[r2SCAN] FePt4Ni4 (I4/mmm): net magnetic moment = 0.90 μB/atom
[HSE06] Rh-Ga compound Rh7Ga (No. 225), Cd substituting for Ga, 1 out of 4: density of states within about 0.4 eV of the Fermi level = 0.668 states/eV per atom
[r2SCAN+SOC] Y-Cu-Ga compound Y2CuGa (No. 225), (110) slab, t_film = 9.9 Å: surface energy = 1.16 J/m2
[r2SCAN] Ru-Ni-Cu compound Ru2Ni2Cu3 (No. 160), Ag substituting for Ru (next to 6 Cu and 6 Ru), with 12.5% silver: density of states within about 0.4 eV of the Fermi level = 0.908 states/eV per atom
[rVV10] 2H-NbS2, Cl substituting for S, 1 out of 16 (remark: doubtful: the cells may differ in a second way, such as a distortion that only some of them made, so their differences needn't come from the stated change): density of states within about 0.4 eV of the Fermi level = 0.637 states/eV per atom
[HSE06] V6IrGe (vanadium iridium germanide) (No. 200): density of states within about 0.4 eV of the Fermi level = 0.666 states/eV per atom
[HSE06] Ba3Fe2O8 (barium iron oxide) (No. 166): net magnetic moment = 0.46 μB/atom
[r2SCAN] Cr2PdTe6 (chromium palladium telluride) (No. 162), nanosheet, number of layers: 1: density of states within about 0.2 eV of the Fermi level = 0.290 states/eV per atom, spin polarisation near the Fermi level = 28.74 %, largest spin moment on one atom = 3.063 μB
[r2SCAN] Cu2Ag2TeO6 (No. 12), (010) slab, t_film = 8.8 Å (remark: not the ground state): net magnetic moment = 0.18 μB/atom
[HSE06] VW3N4 (vanadium tungsten nitride) (No. 44), (100) slab, t_film = 7.1 Å (remark: doubtful: it includes the strain energy of another functional's geometry): surface energy = 2.23 J/m2
[PBEsol] La-Ir-Al compound LaIr2Al3 (No. 63), neutral Ir on the Al site (9-fold site), relative to the pure elements, supercell of 24 atoms: formation energy = 1.03 eV
[HSE06] UIrGa5 (P4/mmm), Si substituting for Ga (12-fold site), 1 in 20: computed gap between filled and empty levels = 0.000 eV